Computed values

With r2SCAN meta-GGA, we obtain for NiPd3Cu2 (space group Cmmm) a mean Bader basin volume (Ni) of 10.7 Å³, a mean Bader basin volume (Pd) of 15.6 Å³ and a mean Bader basin volume (Cu) of 10.9 Å³. With r²SCAN + spin-orbit coupling, we obtain for WFeNiIr (space group I-4m2) a magnetic anisotropy constant of 5.74 MJ/m³, a magnetic anisotropy energy of 1.9 meV per magnetic atom, a magnetic anisotropy field of 24 T, a magnetic hardness parameter of 4.46 and a bound on the energy product of 72 kJ/m³. With r2SCAN meta-GGA, we obtain for 197Au Mössbauer spectroscopy of Cu2AuIn (space group Pmmn) a quadrupole splitting (Au) of 0.21 mm/s, a field gradient Vzz (Au) of 1.88 ×10²¹ V/m² and a field gradient's asymmetry (Au) of 0.54. Calculations on Ti3Mn5B2 (space group P4/mbm) with r²SCAN + spin-orbit coupling yield a magnetic anisotropy constant of -0.040 MJ/m³ and a magnetic anisotropy energy of -0.0060 meV per magnetic atom. With r²SCAN + spin-orbit coupling, we obtain for Y2FeCo2 (space group Immm) an orbital moments (spins along c, Y) of -0.007 μB, an orbital moments (spins along c, Fe) of 0.051 μB, an orbital moments (spins along b, Y) of -0.004 μB and an orbital moments (spins along b, Fe) of 0.055 μB. Calculations on Fe3Ni4Ir (space group C2/m) with r²SCAN + spin-orbit coupling yield an orbital moments (spins along [1 0 −0.27], Ir) of 0.103 μB and an orbital moments (spins along [0.55 0 1], Ir) of 0.101 μB. Calculations on Ra2TaMoO6 (space group Fm-3m) with r²SCAN + spin-orbit coupling yield a magnetic anisotropy constant of 0.13 MJ/m³ and a magnetic anisotropy energy of 0.11 meV per magnetic atom. Calculations on ZnO (space group P63mc) with GW (G0W0@r²SCAN) yield a theoretical band gap of 2.99 eV. In the lab, ZnO (wurtzite, P63mc) shows a band gap of 3.2 eV. Calculations on a-Sb19Se81 with r²SCAN with HSE06's shift yield a theoretical Tauc gap of 1.534 eV and a refractive index at 1550 nm of 2.810. Calculations on CuF3 (space group Im-3) (T = 300 K) with r2SCAN meta-GGA yield a frequency below which heat is carried (50%) of 83 cm-1 and a frequency below which heat is carried (90%) of 291 cm-1. With r2SCAN meta-GGA, we obtain for TaNi3Pt4 (space group I4/mmm) a field gradient Vzz (Pt) of 8.74 ×10²¹ V/m² and a field gradient's asymmetry (Pt) of 0.46. Calculations on Rh2CrAl (space group P4/mmm) with r²SCAN + spin-orbit coupling yield an orbital moments (spins along c, Cr) of 0.007 μB and an orbital moments (spins along a, Cr) of 0.005 μB. Calculations on hexagonal antiperovskite NaBa3N with r²SCAN+rVV10 yield a volume of 42.7 Å³/atom. With HSE06 hybrid DFT, we obtain for PbAu3O6 (space group C2/m) a theoretical band gap of 0.84 eV. With r²SCAN+U, we obtain for Fe2SiO4 (space group R-3) (T = 600 K) a frequency below which heat is carried (50%) of 101 cm-1 and a frequency below which heat is carried (90%) of 282 cm-1. Calculations on LaAuAl2 (space group Cmcm) with r2SCAN meta-GGA yield a quadrupole coupling size (Au) of 92.3 MHz and a highest NQR line (Au) of 52.6 MHz.